First-principles data

ωB97M-V//ωB97X-D3(BJ) gives the gas-phase DEA channel Ru(NH2)3 + e⁻ → Ru(NH2)2 + NH2⁻ (remark: not checked against measurements; a ground state's spin is unsure) a 0 K thermochemical threshold energy of 2.60 eV.
B2GP-PLYP-D3(BJ)//ωB97X-D3(BJ) predicts that the gas-phase dissociative ionization e⁻ + AlMe2(OPh) → AlMe(OPh) + CH3⁺ + 2 e⁻ (remark: not checked against measurements) has a 0 K thermochemical threshold energy of 13.25 eV.
r2SCAN-D4//ωB97X-D3(BJ) gives O⁻ production by DEA to gas-phase Si(O)HBr with SiHBr as the neutral fragment (remark: not checked against measurements) a 0 K thermochemical threshold energy of 4.68 eV.
PBE0-D3(BJ)//ωB97X-D3(BJ) predicts that the gas-phase dissociative ionization e⁻ + SiI(NMe2) → Si(NMe2)⁺ + I + 2 e⁻ (remark: not checked against measurements) has a 0 K thermochemical threshold energy of 9.57 eV.
r2SCAN-D4//ωB97X-D3(BJ) gives dissociative electron attachment to gas-phase Ni(PF3)3 producing Ni(PF3)2⁻ and PF3 (remark: not checked against measurements; the double hybrid and the other functionals disagree) a 0 K thermochemical threshold energy of 0.58 eV.
ωB97M-V//ωB97X-D3(BJ) gives the gas-phase dissociative electron attachment e⁻ + TaCl4(SMe) → TaCl4 + SMe⁻ (remark: not checked against measurements) a 0 K thermochemical threshold energy of 0.80 eV.
ωB97M-V//ωB97X-D3(BJ) gives the gas-phase dissociative electron attachment e⁻ + SiHEt2 → SiEt2 + H⁻ (remark: not checked against measurements) a 0 K thermochemical threshold energy of 1.91 eV.
CCSD(T)//ωB97X-D3(BJ) gives the gas-phase ion-pair dissociation e⁻ + TiF3Cl → TiF3⁺ + Cl⁻ + e⁻ (remark: not checked against measurements; some of this molecule's thresholds have a large triples correction) a 0 K thermochemical threshold energy of 9.95 eV.
ωB97M-V//ωB97X-D3(BJ) predicts that the gas-phase ion-pair formation e⁻ + Me2CO → CH3CO⁺ + CH3⁻ + e⁻ (parent molecule: acetone) (remark: not checked against measurements) has a 0 K thermochemical threshold energy of 10.45 eV.
ωB97M-V//ωB97X-D3(BJ) gives the gas-phase dissociative electron attachment e⁻ + Y(SiH3)Cl2 → YCl2⁻ + SiH3 (remark: not checked against measurements) a 0 K thermochemical threshold energy of 0.92 eV.
ωB97M-V//ωB97X-D3(BJ) gives e + WH2F4 → F + WH2F3+ + 2e (dissociative ionization, gas phase) (remark: not checked against measurements) a 0 K thermochemical threshold energy of 13.46 eV.
r2SCAN-D4//ωB97X-D3(BJ) gives the gas-phase dissociative electron attachment e⁻ + ZrH2F → ZrHF + H⁻ (remark: not checked against measurements) a 0 K thermochemical threshold energy of 2.37 eV.
r2SCAN-D4//ωB97X-D3(BJ) predicts that the gas-phase dissociative ionization e⁻ + MoOBr → MoO⁺ + Br + 2 e⁻ (remark: not checked against measurements; a ground state's spin is unsure) has a 0 K thermochemical threshold energy of 11.79 eV.
ωB97M-V//ωB97X-D3(BJ) gives Br⁻ production by DEA to gas-phase RhClBr2 with RhClBr as the neutral fragment (remark: not checked against measurements; a ground state's spin is unsure) a 0 K thermochemical threshold energy of -1.73 eV.
ωB97M-V//ωB97X-D3(BJ) predicts that the gas-phase dissociative electron attachment e⁻ + Zr(MeCp)(OMe) → Zr(MeCp) + OCH3⁻ (remark: not checked against measurements; a ground state's spin is unsure) has a 0 K thermochemical threshold energy of 3.72 eV.
ωB97M-V//ωB97X-D3(BJ) predicts that the gas-phase dissociative ionization e⁻ + TiF2(NMe2) → TiF2⁺ + NMe2 + 2 e⁻ (remark: not checked against measurements; unsure, as CCSD(T) disagrees) has a 0 K thermochemical threshold energy of 11.43 eV.
PBE0-D3(BJ)//ωB97X-D3(BJ) gives the gas-phase electron-impact dissociative ionization AsClBr2 + e⁻ → Cl⁺ + AsBr2 + 2e⁻ (remark: not checked against measurements) a 0 K thermochemical threshold energy of 16.07 eV.
CCSD(T)//ωB97X-D3(BJ) predicts that the gas-phase dissociative electron attachment e⁻ + InH2(SMe) → InH(SMe) + H⁻ (remark: not checked against measurements) has a 0 K thermochemical threshold energy of 2.27 eV.
PBE0-D3(BJ)//ωB97X-D3(BJ) gives the gas-phase dissociative ionization e⁻ + 1,2,4,5-C6H2F4 → C6H2F3⁺ (SMILES Fc1[c]cc(F)c(F)c1) + F + 2 e⁻ (parent molecule: 1,2,4,5-tetrafluorobenzene) a 0 K thermochemical threshold energy of 14.37 eV.
ωB97M-V//ωB97X-D3(BJ) gives the gas-phase electron-impact dissociative ionization RuOBr2 + e⁻ → Br⁺ + RuOBr + 2e⁻ (remark: not checked against measurements; a ground state's spin is unsure) a 0 K thermochemical threshold energy of 14.57 eV.
r2SCAN-D4//ωB97X-D3(BJ) gives the dipolar dissociation (DD) channel e⁻ + GeH(NH2)2 → [NH2]⁻ + [GeH(NH2)]⁺ + e⁻ (gas phase) (remark: not checked against measurements) a 0 K thermochemical threshold energy of 9.97 eV.
PBE0-D3(BJ)//ωB97X-D3(BJ) gives dissociative electron ionisation of an isolated CF3OCF=CF2 molecule into F⁺, neutral CF2OCFCF2 and 2 outgoing electrons (parent molecule: perfluoro(methyl vinyl ether)) a 0 K thermochemical threshold energy of 22.72 eV.
PBE0-D3(BJ)//ωB97X-D3(BJ) gives I⁻ production by DEA to gas-phase GeBr2I2 with GeBr2I as the neutral fragment (remark: not checked against measurements) a 0 K thermochemical threshold energy of -0.61 eV.
r2SCAN-D4//ωB97X-D3(BJ) gives the gas-phase dissociative electron attachment e⁻ + WOCl2 → WCl2⁻ + O (remark: not checked against measurements; a ground state's spin is unsure) a 0 K thermochemical threshold energy of 6.19 eV.